V$_{7}$TiMnAg$_{7}$O$_{8}$F$_{32}$ (P1) / DFT (r2SCAN) / atomic volume: 13.1 A^3/atom
AgCuZnSiTe4 (Pc) / hybrid DFT (HSE06) / atomic volume: 28.5 A^3/atom